Experiment gives Mn2Pd3 (phase not stated) an ordered moment of 4.3 μB (for Mn, neutron diffraction). We ran LDA on Mn2Pd3 in I4/mmm (spins up-up-down) and found that its N(E) within ~0.4 eV of E_F is 0.562 states/eV per atom, its spin polarisation of the electronic states near the Fermi level is -1.41 %, its maximum local spin moment is 3.677 μB and its energy difference ΔE with respect to the FM-initialised solution is -69.33 meV per Mn atom. We ran PBEsol on MnFeCo6 in Cmmm (remark: doubtful) and found that its N(E) within ~0.4 eV of E_F is 1.435 states/eV per atom, its spin polarisation of the electronic states near the Fermi level is -21.98 % and its maximum local spin moment is 1.873 μB. When WTiO4 in I41md is calculated with LDA (remark: doubtful: the average over energy may be far from the value at the Fermi level itself, and can even change the other way), the N(E) within ~0.4 eV of E_F is 0.529 states/eV per atom. We ran r2SCAN+rVV10 on AlB5N3P3 in Amm2 (remark: doubtful) and found that its N(E) within ~0.4 eV of E_F is 0.176 states/eV per atom. When Ga7N2As3Sb2 in R3m (at 2 GPa) is calculated with PBEsol, the N(E) within ~0.4 eV of E_F is 0.159 states/eV per atom. We ran r2SCAN on Cu5Co2Ni5 in C2/m and found that its N(E) within ~0.4 eV of E_F is 0.838 states/eV per atom, its spin polarisation of the electronic states near the Fermi level is -60.52 % and its maximum local spin moment is 2.041 μB. When Ti2Nb3CrN6 in P3m1 is calculated with r2SCAN, the N(E) within ~0.4 eV of E_F is 0.398 states/eV per atom, the spin polarisation of the electronic states near the Fermi level is 1.82 % and the maximum local spin moment is 2.483 μB. We ran r2SCAN on V10Si6C in P-31m and found that its N(E) within ~0.4 eV of E_F is 0.661 states/eV per atom.